Computed values

β-silicon nitride, Al–H complex (Al_Si–H_i), charge -1, spin 1/2, about Cs symmetry, nucleus: N with 3 Si at 1.74 Å, 2.51 Å from the atom with the most spin by PBEsol on HSE06 geometries (remark: this charge is never the stable one) => isotropic ¹⁴N hyperfine coupling a 3.71 MHz, axial ¹⁴N hyperfine coupling b (A∥ = a + 2b) 2.40 MHz, quadrupole coupling eQVzz/h of ¹⁴N -2.17 MHz, net spin on the atom (in its Voronoi cell) 0.041 electrons